DFT results

According to PBEsol, Y3In3ZrTe8 in R-3m has a Hill shear modulus of 21.86 GPa, an E_Hill of 51.99 GPa, an elastic stiffness c11 of 57.12 GPa, an elastic stiffness c12 of 12.07 GPa, an elastic stiffness c13 of 15.72 GPa and an elastic stiffness c33 of 49.86 GPa. According to MS2, Pb3SnS4 in P4/mmm has a calculated bandgap of 0.00 eV. At the PBEsol level, Sc6AlGaSi4 in C2/m (biaxial ε_∥ = +0.8%, (001) plane) shows a softest optical mode frequency at q = 0 (negative if unstable) of 98.25 cm^-1. At the LDA level, BaRhAl4Si2 in P4/mmm shows a D(E) averaged from about 0.2 eV below to about 0.2 eV above E_F of 0.248 states/eV per atom. At the HSE06 level, RbF2 in I4/mmm (+1% [100] uniaxial strain) shows a V/N of 19.7 Å3/atom. At the OFR2 level, Ru5Si in P2/m shows a D(E) averaged from about 0.4 eV below to about 0.4 eV above E_F of 1.048 states/eV per atom. At the optB88-vdW level, Cs3NaMoWO8 in P3m1 (biaxial ε_∥ = -0.5%, (0001) plane) shows a calculated lowest direct bandgap of 4.681 eV. At the Hartree-Fock level, Cu2GaBSe4 in I-4 (remark: doubtful: it relaxed to a cell whose proportions differ from the given one's by over 8%) shows a V/N of 21.9 Å3/atom. At the PET-MAD-S 1.6+D3(BJ) (machine-learned potential) level, Al6N5P in P31m shows a V/N of 11.6 Å3/atom. According to r2SCAN, Au2InZn3 in P-4m2 (fixed Au2InAl3 cell) has a D(E) averaged from about 0.2 eV below to about 0.2 eV above E_F of 0.327 states/eV per atom, a polarization-averaged intraband plasma energy of 8.151 eV, an ω_p (basal plane) of 8.206 eV, a free-carrier plasma energy in the c direction of 8.040 eV, a ρ_0λ averaged over transport directions of 9.149 10⁻¹⁶ Ω m² and an ab-plane ρ × λ of 8.995 10⁻¹⁶ Ω m². According to r2SCAN, La2RuPd in P4/mmm has a V/N of 23.5 Å3/atom. At the optB88-vdW level, NbSnS2Se2 in P-3m1 (+2.4% biaxial strain in the (0001) plane) shows a D(E) averaged from about 0.2 eV below to about 0.2 eV above E_F of 0.425 states/eV per atom. According to HSE06, NiZnTe in F-43m (remark: doubtful: it includes the strain energy of another functional's geometry) has a formation energy of -0.31 eV atom⁻¹. At the rev-vdW-DF2 level, Nb2WB6 in R-3m shows a formation energy of -0.51 eV atom⁻¹. At the optB86b-vdW level, BaPdCdGa in R3m (-1% [0001] uniaxial strain) shows a D(E) averaged from about 0.2 eV below to about 0.2 eV above E_F of 0.638 states/eV per atom and a mean Fermi velocity ⟨v_F⟩ of 4.551 10⁵ m/s. At the LDA level, NaLi2LaSb2 in P-3m1 shows a calculated bandgap of 0.33 eV.